DFT results

- bare C54-phase TiSi2(001), inhibitor layer of acetylacetone (enol) (bound by Hacac → C5H7O2* + H*), 1.57 nm² cell, 0.6 molecules per nm²: r2SCAN+rVV10 (remark: the slab has a lower form) average O-Ti bond length to the surface 1.94 Å, average Bader partial charge of the largest surface-bound fragment of a molecule -0.80 e, dipole moment change per cell with respect to the uninhibited surface (positive end outward = positive) 0.44 e Å
- bare TiN(100), inhibitor layer of butanoic acid (bound by nPrCOOH → C4H7O2* + ½ H2), 1.78 nm² cell, 0.6 molecules per nm²: r2SCAN+rVV10 (remark: its electronic state is in doubt) average O-Ti bond length to the surface 2.09 Å, average Bader partial charge of the largest surface-bound fragment of a molecule -0.76 e, dipole moment change per cell with respect to the uninhibited surface (positive end outward = positive) -0.02 e Å